According to r2SCAN+rVV10, a surface O atom (bonded to 5 La; 3.3 Å below the adsorbate-free surface's top heavy atom) beside reacted HCOOH (split into CHO2 (on La) and H (on O)) on hydroxylated hexagonal La$_{2}$O$_{3}$(0001) (10.0 OH/nm²) (coverage 0.83 per nm²) (remark: one of several forms of this termination; the surface is metastable, as it has a lower form; other products may be lower) has a shortest O–La bond length of 2.49 angstrom and a longest O-La bond distance of 2.85 angstrom.